When the reaction O-H* + Mo(NMe2)4 → O-Mo(NMe2)3* + HNMe2 (Mo(NMe2)4 = tetrakis(dimethylamido)molybdenum) at a full inhibitor layer of (dimethylamino)trimethylsilane (bound by SiMe3(NMe2) + H* → SiC3H9* + C2H7N; 2.8 per nm²), less one molecule per cell, on a-SiO2 (4.1 OH/nm²) (1.45 nm² cell) is calculated with rev-vdW-DF2//r2SCAN+rVV10 (remark: not checked against measurements; from a constrained structure, not a true saddle; its electronic state is in doubt; one patch of a glass that a learned potential made; the slab has a lower form), the apparent barrier (transition state vs. separated reactants) is 0.48 eV and the activation energy E_a referenced to the adsorbed state is 1.03 eV.
When the reaction RuO4 → RuO4* (in which the surface's Si-N bond parts) at a full inhibitor layer of hexafluoroacetylacetone (enol) (bound by Hhfac + NH2* → C5HO2F6* + NH3; 1.7 per nm²), less one molecule per cell, on amorphous Si3N4 with 4.3 NH2 and 4.3 NH per nm² (1.16 nm² cell) is calculated with optB88-vdW//r2SCAN+rVV10 (remark: not checked against measurements; a structure isn't fully relaxed; from a constrained structure, not a true saddle; its edge-sharing tetrahedra may be unusually reactive; one patch of a glass that a learned potential made; the slab has a lower form), the apparent barrier (transition state vs. separated reactants) is 2.56 eV, the activation energy E_a referenced to the adsorbed state is 3.41 eV and the inhibitor-induced shift in transition-state energy (inhibited minus uninhibited surface, each at its best site) is 2.37 eV.
We ran optB88-vdW//r2SCAN+rVV10 on the reaction [C4H7O]* + Ru(tmm)(CO)3 → [C4H7O]Ru(tmm)(CO)2* + CO (Ru(tmm)(CO)3 = tricarbonyl(trimethylenemethane)ruthenium) at a full inhibitor layer of butanal (bound by butanal → C4H7O* + ½ H2; 3.8 per nm²), less one molecule per cell, on bare Ru(0001) (1.57 nm² cell) (remark: not checked against measurements; from a constrained structure, not a true saddle) and found that its apparent barrier (transition state vs. separated reactants) is -0.45 eV.